Computed values

* TiN [Fm$\bar{3}$m], ruthenium at the nitrogen position: RPBE on r²SCAN geometries (remark: not checked against measurements) solution energy (against bulk Ru and N2) 7.32 eV
* additional Sr atom in F-doped silica glass (SiOF) with 7% F, net charge 0, mean of per-cell minimum-energy sites: PBEsol on r²SCAN geometries (remark: not checked against measurements; the glass is a bond-switching model) solution energy (against bulk Sr) -0.60 eV, solution energy (against a free Sr atom) -2.41 eV
* CH$_{2}$-bridged OSG (SiCOH) with CH$_{2}$ at 25% of the bridging sites (modeled as Si$_{32}$C$_{16}$O$_{48}$H$_{32}$), one H2O molecule, most stable site in a single supercell, center 2.26 Å from the nearest unperturbed host atom, shortest guest–host distance d(H–O) = 1.95 Å: PBE0-D3(BJ) on r²SCAN+rVV10 geometries (remark: not checked against measurements; the glass is a bond-switching model) solution energy (from the free gas, negative if bound) -0.55 eV
* ordinary-density a-SiO$_{2}$ from a bond-switching model, with one extra Ca atom, in charge state +2, E$_{F}$ = (E$_{VBM}$ + E$_{CBM}$)/2, averaged over the most favourable site per cell: HSE06 on r²SCAN geometries (remark: not checked against measurements; the glass is a bond-switching model) solution energy (against a free Ca atom) -4.08 eV
* aluminum interstitial in amorphous Al$_{2}$SiO$_{5}$, net charge 0, mean of per-cell minimum-energy sites: r²SCAN+rVV10 on r²SCAN geometries (remark: not checked against measurements; a learned potential made the glass) solution energy (against bulk Al) 1.05 eV, solution energy (against a free Al atom) -2.69 eV
* a-Si:H with 10 at.% H (H$_{12}$Si$_{108}$ model), one HCl molecule, most stable site in a single supercell, center 2.52 Å from the nearest unperturbed host atom, shortest guest–host distance d(H–Si) = 2.49 Å: rev-vdW-DF2 on r²SCAN+rVV10 geometries (remark: not checked against measurements; a learned potential made the glass; for the intact gas, which may also react with the glass) solution energy (from the free gas, negative if bound) -0.40 eV
* CuAl$_{2}$ [I4/mcm], gallium at the aluminum position: optB86b-vdW on r²SCAN geometries (remark: not checked against measurements) solution energy (against bulk Ga and bulk Al) 0.17 eV
* SiO$_{2}$ glass, one HCl molecule, most stable site in a single supercell, center 3.11 Å from the nearest unperturbed host atom, shortest guest–host distance d(H–O) = 1.85 Å: r²SCAN+rVV10 (remark: not checked against measurements; a learned potential made the glass) solution energy (from the free gas, negative if bound) -0.42 eV, zero-point correction to the solution energy 0.05 eV
* nickel interstitial in amorphous Si$_{3}$N$_{4}$, in charge state +1, E$_{F}$ = (E$_{VBM}$ + E$_{CBM}$)/2, averaged over the most favourable site per cell: HSE06 on r²SCAN geometries (remark: not checked against measurements; a learned potential made the glass; the guest binds to a flaw of the glass in some cells) solution energy (against a free Ni atom) -2.80 eV
* hydrogenated amorphous silicon carbonitride (SiCN:H) with 21% H (modelled as Si46N32C26H28), one N2 molecule, at one cell's lowest site, centred 2.14 Å from the nearest atom of the undisturbed glass, closest contact N to H 2.34 Å: PBE0-D3(BJ) on r²SCAN+rVV10 geometries (remark: not checked against measurements; the glass is a bond-switching model; bonds of the glass change; for the intact gas, which may also react with the glass) solution energy (from the free gas, negative if bound) -0.22 eV
* Mo$_{2}$N [I4$_{1}$/amd], nickel at the molybdenum position: PBEsol on r²SCAN geometries (remark: not checked against measurements; the host's order may not be its lowest; the perfect host can distort, which makes this less sure; may not be converged with the cell's size) solution energy (against bulk Ni and bulk Mo) 0.43 eV
* TiB$_{2}$ [P6/mmm], silicon at the boron position, rich limits from the elemental reference phases or the onset of spontaneous vacancy formation, neglecting secondary compound phases: optB86b-vdW on r²SCAN geometries (remark: not checked against measurements; may not be converged with the cell's size) solution energy (Ti-rich, Si from bulk Si) 1.43 eV, solution energy (B-rich, Si from bulk Si) 3.07 eV
* TaB$_{2}$ [P6/mmm], aluminum at the boron position: optB86b-vdW on r²SCAN geometries (remark: not checked against measurements) solution energy (against bulk Al and bulk B) 3.96 eV
* Rh [Fm$\bar{3}$m], interstitial sulfur, most favorable position, S 6-fold coordinated by Rh, with respect to S in gaseous S$_{2}$: PBEsol on rescaled r²SCAN geometries (remark: not checked against measurements) solution energy (without zero-point energy) 1.19 eV, solution energy (with zero-point energy from r2SCAN) 1.26 eV
* Ta$_{2}$C [P$\bar{3}$m1], interstitial copper: optB86b-vdW on r²SCAN geometries (remark: not checked against measurements) solution energy (against bulk Cu) 4.10 eV
* Si$_{36}$O$_{75}$H$_{6}$ model of amorphous SiO$_{2}$ with a 1:6 OH-to-Si ratio, one triplet O2 molecule, lowest-energy site in one cell, centered 3 Å from the nearest atom of the pristine glass, shortest O–O contact 2.97 Å: rev-vdW-DF2 on r²SCAN+rVV10 geometries (remark: not checked against measurements; the glass is a bond-switching model; the search can miss sites where the gas takes an electron or reacts) solution energy (from the free gas, negative if bound) -0.28 eV
* Ti$_{2}$N [P4$_{2}$/mnm], interstitial oxygen, energetically preferred site, O with 6 Ti and 2 N neighbors, H$_{2}$O as the O source, H$_{2}$ released: PBEsol on rescaled r²SCAN geometries (remark: not checked against measurements) solution energy (without zero-point energy) -1.60 eV, solution energy (with zero-point energy from r2SCAN) -1.82 eV
* an extra Cu atom in amorphous MgSiO3, charge +1, Fermi level at mid-gap, mean over cells' lowest sites: r2SCAN (remark: not checked against measurements; a learned potential made the glass; the glass settled further in some cells) solution energy (against bulk Cu) 0.82 eV, solution energy (against a free Cu atom) -3.08 eV
* Bi_i in CDO (SiCOH), CH3/Si = 2/3, in charge state -1, E$_{F}$ = (E$_{VBM}$ + E$_{CBM}$)/2, averaged over the most favourable site per cell: r2SCAN (remark: not checked against measurements; the glass is a bond-switching model) solution energy (against bulk Bi) 4.03 eV, solution energy (against a free Bi atom) 1.75 eV
* Ta [P4$_{2}$/mnm], interstitial copper: optB86b-vdW on r²SCAN geometries (remark: not checked against measurements) solution energy (against bulk Cu) 2.43 eV
* amorphous Si2N2O, one N2 molecule, at one cell's lowest site, centred 3.21 Å from the nearest atom of the undisturbed glass, closest contact N to O 3.08 Å: r²SCAN+rVV10 (remark: not checked against measurements; a learned potential made the glass; for the intact gas, which may also react with the glass) solution energy (from the free gas, negative if bound) -0.34 eV, zero-point correction to the solution energy 0.03 eV
* hydrogenated amorphous carbon (a-C:H) with 36% H (modelled as C96H54), one Ne atom, at one cell's lowest site, centred 2.69 Å from the nearest atom of the undisturbed glass, closest contact Ne to H 2.70 Å: rev-vdW-DF2 on r²SCAN+rVV10 geometries (remark: not checked against measurements; the glass is a bond-switching model) solution energy (from the free gas, negative if bound) -0.12 eV
* TiAl3 [I4/mmm], O trapped at a vacancy of Ti, O next to 3 Al and 1 Ti, including the vacancy's formation, O taken from H2O with release of H2, removed Ti referred to the pure element: r2SCAN (remark: not checked against measurements) solution energy (without zero-point energy) 1.89 eV, solution energy (with zero-point energy) 1.67 eV
* In interstitial in hydrogenated amorphous silicon (a-Si:H, 10 at.% H), in charge state +1, E$_{F}$ = (E$_{VBM}$ + E$_{CBM}$)/2, averaged over the most favourable site per cell: r2SCAN (remark: not checked against measurements; a learned potential made the glass) solution energy (against bulk In) -0.19 eV, solution energy (against a free In atom) -2.59 eV
* Si$_{32}$P$_{4}$O$_{74}$ supercell representing PSG with Si/P = 8, one HF molecule, most stable site in a single supercell, center 2.61 Å from the nearest unperturbed host atom, shortest guest–host distance d(H–O) = 1.53 Å: rev-vdW-DF2 on r²SCAN+rVV10 geometries (remark: not checked against measurements; the glass is a bond-switching model) solution energy (from the free gas, negative if bound) -0.58 eV
* amorphous HfO2, one He atom, at one cell's lowest site, centred 2.14 Å from the nearest atom of the undisturbed glass, closest contact He to O 2.25 Å: rev-vdW-DF2 on r²SCAN+rVV10 geometries (remark: not checked against measurements; a learned potential made the glass) solution energy (from the free gas, negative if bound) 0.46 eV
* TaC [Fm$\bar{3}$m], interstitial cobalt: RPBE on r²SCAN geometries (remark: not checked against measurements) solution energy (against bulk Co) 4.57 eV
* bismuth interstitial in amorphous Si$_{3}$N$_{4}$, in charge state -1, E$_{F}$ = (E$_{VBM}$ + E$_{CBM}$)/2, averaged over the most favourable site per cell: DD-PBE0 on r²SCAN geometries (remark: not checked against measurements; a learned potential made the glass; the guest binds to a flaw of the glass in some cells) solution energy (against a free Bi atom) 2.08 eV
* a-SiCN:H with 39 at.% H (modeled as Si$_{36}$N$_{22}$C$_{28}$H$_{54}$), one HCl molecule, lowest-energy site in one cell, centered 2.69 Å from the nearest atom of the pristine glass, shortest H–H contact 1.48 Å: r²SCAN on r²SCAN+rVV10 geometries (remark: not checked against measurements; the glass is a bond-switching model; for the intact gas, which may also react with the glass) solution energy (from the free gas, negative if bound) -0.23 eV
* Ti$_{5}$Si$_{3}$ [P6$_{3}$/mcm], gold at the titanium position, most favorable crystallographically distinct site: r2SCAN (remark: not checked against measurements) solution energy (against bulk Au and bulk Ti) 1.46 eV
* Ni$_{3}$Al [Pm$\bar{3}$m], F trapped at a vacancy of Ni, F coordination: 1 Al + 2 Ni, vacancy E$_{f}$ included, F ref.: HF with H$_{2}$ evolved, Ni ref.: pure element: RPBE on rescaled r²SCAN geometries (remark: not checked against measurements; run without spin, though r2SCAN would give the crystal moments) solution energy (without zero-point energy) 2.93 eV, solution energy (with zero-point energy from r2SCAN) 2.87 eV
* Ta$_{4}$N$_{3}$ [I4/mmm], tungsten at the tantalum position, ordered phase, most stable inequivalent site, chemical-potential limits set by the elemental phases or by vacancies forming spontaneously, no other compounds considered: r2SCAN (remark: not checked against measurements) solution energy (Ta-rich, W from bulk W) 1.13 eV, solution energy (N-rich, W from bulk W) 0.85 eV